r²SCAN+U run on VBrF2 (space group I41/amd) finished: K_0 = 54 GPa